{"compound": "Ir₈MoCr", "space_group": "P4/m", "method": "r²SCAN", "enthalpy of formation [eV/atom]": -0.16}
{"compound": "Al₃InAs₂P₂", "space_group": "P3m1", "method": "HSE06", "enthalpy of formation [eV/atom]": -0.57}
{"compound": "In₃SbTe₂ (IST)", "space_group": "Immm", "system": "using the Sc₃SbTe₂ cell parameters", "method": "r²SCAN", "average nearest-neighbor distance [Å]": 2.913, "average In-site bond length (6 nearest neighbors) [Å]": 2.946}
{"compound": "Al₄CdPdY₂", "space_group": "Amm2", "method": "PBEsol", "mean atomic volume [Å3/atom]": 19.3}